DFT results

Formula & System & Functional & Remark & Result \\
\hline
a bilayer of ZrSSe (S-Zr-Se from the bottom) on ZrS2 in AbC CaB stacking & sites lettered from the bottom, anions in capitals, strained to a common lattice & r2SCAN+rVV10 & not checked against measurements & stacking energy relative to AbC AbC 74.09 meV per unit cell; interlayer gap Δz between the interfacial atomic planes 3.560 angstrom; electrostatic potential jump from the vacuum below to the vacuum above -51.7 mV \\
ZrSSe (S-Zr-Se from the bottom) on SnSe$_{2}$ bilayer midway between AbC AbC and AbC BcA stacking & sites lettered from the bottom, anions in capitals, strained to a common lattice & optB86b-vdW & not checked against measurements; sensitive to the choice of valence shells & stacking energy relative to AbC AbC 21.48 meV per unit cell; interlayer gap Δz between the interfacial atomic planes 3.128 angstrom \\
HfSSe/HfSe$_{2}$ heterobilayer (top/bottom) in AbC/CaB stacking, upper layer S-Hf-Se bottom to top & sites lettered from the bottom, anions in capitals, strained to a common lattice & r2SCAN+rVV10 & not checked against measurements & stacking energy relative to AbC AbC 77.33 meV per unit cell; interlayer gap Δz between the interfacial atomic planes 3.664 angstrom; electrostatic potential jump from the vacuum below to the vacuum above -60.9 mV \\
parallel-stacked MgCl$_{2}$ on top of SnS$_{2}$ with AbC CaB stacking & sites lettered from the bottom, anions in capitals, strained to a common lattice & HSE06-D3(BJ) on r2SCAN+rVV10 geometries & not checked against measurements; sensitive to the layer spacing, which this method didn't relax & stacking energy relative to AbC AbC 71.20 meV per unit cell \\